{"formula": "Zn2Pd2Y3Li", "sg": "R-3m", "xc": "revPBE", "density of states within about 0.2 eV of the Fermi level [states/eV per atom]": 1.030}
{"formula": "PbB2CGe", "sg": "Ima2", "case": "pressurized to 3 GPa", "xc": "revPBE", "density of states within about 0.2 eV of the Fermi level [states/eV per atom]": 0.159}
{"formula": "Mo2NbTi", "sg": "Imm2", "xc": "GGA-PBEsol", "density of states within about 0.2 eV of the Fermi level [states/eV per atom]": 0.834, "mean Fermi velocity [10⁵ m/s]": 4.493, "Drude plasma energy (mean over directions) [eV]": 6.155, "resistivity times mean free path, ρλ (mean over directions) [10⁻¹⁶ Ω m²]": 7.540}
{"formula": "PtReS4", "sg": "P2/m", "xc": "optB88-vdW", "density of states within about 0.2 eV of the Fermi level [states/eV per atom]": 0.536}
{"formula": "SnAgAu2", "sg": "P-6m2", "case": "under biaxial strain of +2% in the (0001) plane, other dimensions fixed", "xc": "DFT-LDA", "density of states within about 0.2 eV of the Fermi level [states/eV per atom]": 0.512, "energy relative to the unstrained cell [meV/atom]": 10.26, "mean in-plane stress, positive in tension [GPa]": 3.672}
{"formula": "Fe2KAs2", "sg": "I4/mmm", "case": "-0.5% axial strain in the [100] direction", "xc": "r2SCAN meta-GGA", "density of states within about 0.2 eV of the Fermi level [states/eV per atom]": 0.586, "spin polarisation near the Fermi level [%]": -22.07, "largest spin moment on one atom [μB]": 1.402}
{"formula": "GaInNAs", "sg": "P3m1", "case": "under biaxial strain of +2.4% in the (0001) plane", "xc": "SCAN", "density of states within about 0.2 eV of the Fermi level [states/eV per atom]": 0.250, "mean Fermi velocity [10⁵ m/s]": 3.812}
{"formula": "NbV2CN2", "sg": "Pm", "xc": "GGA-PBE", "density of states within about 0.2 eV of the Fermi level [states/eV per atom]": 0.251}